First-principles data

Formula	Symmetry	Case	Method	Remark	A_iso(¹³⁹La) [MHz]	Axial component T of the ¹³⁹La A-tensor (A∥ = a_iso + 2T) [MHz]
hexagonal La₂O₃	P3̄m1	Si_La–V_La complex, charge -1, spin 1/2, about C1 symmetry, nucleus: La with 7 O at 2.37 to 3.04 Å, 3.04 Å from the atom with the most spin	DD-PBE0 on HSE06 geometries	this charge is never the stable one; the isotropic part lacks core polarization	-0.54	1.65